First-principles data

- H-passivated Si(001)-(2×1) with nonrebonded SB step edges, reaction SiCl4(g) + H* → SiCl3* + HCl(g) (exchange with a surface group; the two bonds swap partners) at a surface Si atom at a step's edge, surface cell area 4.73 nm²: ωB97M-V//r2SCAN+rVV10 with a CCSD(T) cluster correction (remark: not checked against measurements) adsorption energy prior to reaction, negative for binding -0.37 eV, overall reaction energy, from separated reactants to separated products 0.74 eV, E(adsorbed products) − E(separated reactants), before desorption 0.52 eV, desorption energy of the gaseous product 0.22 eV
- fluorinated β-Ga2O3(010), with 11.6 F per nm², ligand transfer F* + NbCl5 → Cl* + NbFCl4, which hands Cl to a top Ga atom (originally bonded to 3 F and 2 O), 1.37 nm² cell: r2SCAN+rVV10 (remark: not checked against measurements; the surface is metastable, as it has a lower form) pre-reaction adsorption energy, negative for a bound state -2.01 eV, energy of the adsorbed products relative to the separated reactants, before desorption -1.59 eV